First-principles data

1. the reaction CH3OH* → CH2OH* + H* on Mo(110) precovered with 1.7 C6H6 per nm², 1.75 nm² cell: optB88-vdW//rev-vdW-DF2 (remark: not checked against measurements) energy of reaction with all species adsorbed separately -0.51 eV
2. the reaction CO2* → CO* + O* on Ni/Si-terminated NiSi(111) precovered with 8.6 CO per nm², 1.16 nm² cell: rev-vdW-DF2 (remark: not checked against measurements; the layer rearranges into a higher form than its reference, and a lower one may exist; the surface itself rearranges) energy of reaction with all species adsorbed separately -0.37 eV
3. β-Si3N4(0001) surface with 6.0 NH2/nm² and 6.0 NH/nm², reaction N-SiH2(NHtBu)* + N → N-SiH(NHtBu)* + NH (hydrogen abstraction by a radical; following N-H* + SiH2(NHtBu)2 → N-SiH2(NHtBu)* + tBuNH2; the grafted Si is bonded to one NH of the surface), calculated in a cell of 1.50 square nanometers: rev-vdW-DF2//r²SCAN+rVV10 (remark: not checked against measurements) final-state energy with the by-product desorbed, referenced to the isolated reactants 0.24 eV, final-state energy with the by-product desorbed, referenced to the isolated reactants (best site found) 0.14 eV, E(adsorbed products before desorption) − E(separated reactants) -0.04 eV, energy of desorption of the volatile reaction product 0.28 eV
4. reaction of adsorbed NH3 with adsorbed I to form adsorbed NH2 and adsorbed HI on the Al-terminated (100) facet of NiAl: RPBE//rev-vdW-DF2 (remark: not checked against measurements) energy of reaction with all species adsorbed separately 1.40 eV
5. CHCHC* → CHC* + CH* on aluminum-terminated D0₂₃-phase ZrAl3(110): RPBE//rev-vdW-DF2 (remark: not checked against measurements) energy of reaction with all species adsorbed separately 0.64 eV
6. dissociation of adsorbed SiIN(CH3)2 into adsorbed SiN(CH3)2 and I on Mo/Si-terminated tetragonal MoSi2(110): optB88-vdW//rev-vdW-DF2 (remark: not checked against measurements; an adsorbate has partly split) energy of reaction with all species adsorbed separately -0.07 eV
7. amorphous SiO2 surface bearing 4.1 OH groups per nm², reaction O-H* + O-Fe(C5H5)* → (O)2Fe* + CpH (later ligand exchange; following O-H* + FeCp2 → O-Fe(C5H5)* + CpH; the grafted Fe is bonded to one O and one OH of the surface), cell cross-section 1.45 nm² parallel to the surface: RPBE//r²SCAN+rVV10 (remark: not checked against measurements; one patch of a glass that a learned potential made) energy of reaction to the separated products, best of the sites examined 0.81 eV
8. the reaction CHCC(O)CHCHCC* → CCCHCHCO* + CHC* on Rh(100): r²SCAN+rVV10//rev-vdW-DF2 (remark: not checked against measurements) energy of reaction with all species adsorbed separately -0.86 eV
9. dissociation of adsorbed O2 into 2 adsorbed O on Ru(0001) precovered with 1.3 hexafluoroacetylacetonate per nm², 1.59 nm² cell, hfac: hexafluoroacetylacetonate: optB88-vdW//rev-vdW-DF2 (remark: not checked against measurements; an adsorbed state may be short-lived; it may split as it lands) energy of reaction with all species adsorbed separately -4.02 eV
10. AlH2(CH3)* → AlH2* + CH3* on the Al/Cu-terminated η2-CuAl(001) surface, indexed with b < c < a: r²SCAN+rVV10//rev-vdW-DF2 (remark: this method puts whole depositions too far uphill) energy of reaction with all species adsorbed separately 0.24 eV
11. SiH3Cl* → SiH2Cl* + H* elementary reaction on Si-terminated PtSi ((011) facet, axes b < a < c) with an F precoverage of 5.1 per nm², 1.58 nm² of surface per periodic cell: rev-vdW-DF2 (remark: not checked against measurements; the surface itself rearranges; the layer rearranges into a higher form than its reference, and a lower one may exist; the products may have a lower form, or attract) energy of reaction with all species adsorbed separately 0.73 eV
12. Ge(111) covered by 1 ML Br (one per top Ge atom), etch step (*Ge)2GeBr2 + HF(g) → (*Ge)GeBr2F + *GeH (HF breaking the Ge-Ge back bond; once the site has reacted with 1 Br2), simulation cell with a 1.25 nm² cross-section parallel to the surface: rev-vdW-DF2//r²SCAN+rVV10 (remark: not checked against measurements; an adsorbed atom starts beneath the surface; includes the strain of a crowded layer) energy of reaction at the most stable site found, referenced to the separated reactants -0.19 eV
13. the reaction cyclo[CH2CH2CH2CHCH]* → cyclo[CH2CH2CHCHCH]* + H* on Hf/N-terminated HfN(100): optB88-vdW//rev-vdW-DF2 (remark: not checked against measurements) energy of reaction with all species adsorbed separately -0.21 eV
14. CH3CCHC(CH3)O* → CH3CCHCCH3* + O* step on the (101) face of Al/Cu-terminated θ-CuAl2: RPBE//rev-vdW-DF2 (remark: not checked against measurements; the surface itself rearranges) energy of reaction with all species adsorbed separately -1.07 eV
15. NH3(ads) → NH2(ads) + H(ads) on Ir(111) at a CH2CHCH2 precoverage of 2.9 nm⁻², 1.03 nm² of surface per periodic cell: RPBE//rev-vdW-DF2 (remark: not checked against measurements) energy of reaction with all species adsorbed separately 0.08 eV
16. removal of O from PtO(cod)* to leave Pt(cod)* on Pt(111), with O adsorbed on the surface, cod: 1,5-cyclooctadiene: rev-vdW-DF2 (remark: this method puts whole depositions too far uphill) energy of reaction with all species adsorbed separately -0.53 eV
17. diamond(001)-2×1 with H on all other surface sites, reaction F* + H* → HF(g) (recombinative desorption) at the two atoms of one dimer (C-F and C-H), cell cross-section 1.01 nm² parallel to the surface: RPBE//r²SCAN+rVV10 (remark: not checked against measurements) E_rxn to fully separated products 2.53 eV, pre-desorption reaction energy (to adsorbed products) 2.28 eV, desorption energy of the volatile product 0.25 eV
18. the reaction CH3CH2CH3* → CH3CH2CH2* + H* on Co/Si-terminated CoSi2(110): rev-vdW-DF2 (remark: not checked against measurements) energy of reaction with all species adsorbed separately 0.08 eV
19. the reaction CH3CH2CH2* → CH3CHCH2* + H* on Al-terminated Ni2Al3(10-11): optB88-vdW//rev-vdW-DF2 (remark: not checked against measurements) energy of reaction with all species adsorbed separately -0.25 eV
20. dissociation of Mo(NH3)P(PF3)* into Mo(NH3)P* and PF3* on Mo/N-terminated β-Mo2N(001): optB88-vdW//rev-vdW-DF2 (remark: this method puts whole depositions too far uphill) energy of reaction with all species adsorbed separately 0.21 eV
21. the reaction Al(Me-amd)* → Al* + Me-amd* on Cu(111), Me-amd: N,N'-dimethylacetamidinate: RPBE//rev-vdW-DF2 (remark: this method puts whole depositions too far uphill) energy of reaction with all species adsorbed separately 2.16 eV
22. otherwise H-covered Si(001)-(2×1) with SB steps (rebonded), reaction SiH2CH3* + H* → SiH2* + CH4(g) (elimination from an adsorbed fragment; the group's CH3 leaves with the other site's H) at two neighbouring rebonded atoms at a step's foot (Si-SiH2CH3 and Si-H), cell cross-section 4.73 nm² parallel to the surface: rev-vdW-DF2//r²SCAN+rVV10 (remark: not checked against measurements) energy of reaction to the separated products, best of the sites examined 0.88 eV
23. the reaction AlH(CH3)2* → AlH(CH3)* + CH3* on Al/Sc-terminated Al3Sc(111) precovered with 2.5 Me-amd per nm², 2.03 nm² cell, Me-amd: N,N'-dimethylacetamidinate: RPBE//rev-vdW-DF2 (remark: this method puts whole depositions too far uphill) energy of reaction with all species adsorbed separately -0.72 eV
24. HfF4(100) slab, ligand transfer F* + Al(CH3)3 → CH3* + AlF(CH3)2, which hands CH3 to a top Hf atom (originally bonded to 6 F; already with 1 CH3 in place of as many F), simulation cell with a 1.52 nm² cross-section parallel to the surface: ωB97M-V//r²SCAN+rVV10 (remark: not checked against measurements; the product has a lower form) reaction energy from the most strongly bound state found to the separated products 2.29 eV